Task: estimate the r2SCAN0 result for a N_O center (site 1 of 3) in huntite-type Al3B4O12Tm (1 in 24) (remark: doubtful).
Answer: calculated largest energy gap near the Fermi level 5.186 eV

Q: What does DFT (PBEsol) give for Fe5Pt (11-20) (R-3m) (3.9 Å film) (remark: not the ground state)?
A: The net magnetic moment μ is 2.51 μB per atom.

Task: estimate the hybrid DFT (HSE06) result for the (100) surface of Cs2SnCl3Br (I4mm) (11.0 Å film).
Answer: IP 5.23 eV

Task: estimate the DFT (PBEsol) result for CoInSc3 (10-10) (P6_3/mmc) (5.9 Å film).
Answer: E_vac − EF 3.69 eV

Task: estimate the rVV10 result for Se substituting for P in MgNiP (P63/mmc) (1 in 8) (remark: doubtful: it includes the strain energy of another functional's geometry).
Answer: energy of substitution 0.23 eV

Q: What does HSE06+D3(BJ) give for Bi substituting for W in WMo3Se7Te (P3m1) (1 in 4) (remark: doubtful)?
A: The total spin magnetic moment of the cell is 1 μB.

Task: estimate the DFT (r2SCAN) result for O5TaV (P4/nmm).
Answer: a-axis lattice constant 6.810 Å and unit-cell edge length c 3.988 Å

Q: What does DFT (r2SCAN) give for Ag2ZnF5 (Cmcm)?
A: The DOS within ~0.4 eV of EF is 0.460 states/eV per atom.

Q: What does vdW-DF3-opt1 give for Nb2CuCS2 (P3m1) (remark: doubtful: it includes the strain energy of another functional's geometry)?
A: The formation energy from the elements is -0.87 eV per atom.

Task: estimate the DFT (PBEsol) result for BiCuSr (Cmcm).
Answer: cell volume per atom 26.7 Å3/atom

Q: What does hybrid DFT (HSE06) give for the (010) surface of ScIn4N5 (Cm) (5.3 Å film)?
A: The IP is 5.22 eV.

Q: What does hybrid DFT (HSE06) give for a Ga_Ge center in GeTi3 (Pm-3n) (1 in 8)?
A: The DOS within ~0.4 eV of EF is 1.017 states/eV per atom.